DFT results

Task: estimate the rev-vdW-DF2 result for CH2C(O)CHCHC(CC)CC* on Ru(10-11) (remark: this method missed its lab check).
Answer: E_form (ref. CH4(g), H2O(g), H2(g)) 8.96 eV